First-principles data

Ta₄NiSi in P4/mcc, wavelength: 633, thickness: 10 by r²SCAN, for the best-conducting or the mean polarisation → lowest plasmon energy for the electric field along the most conductive direction or averaged over directions 21.40 eV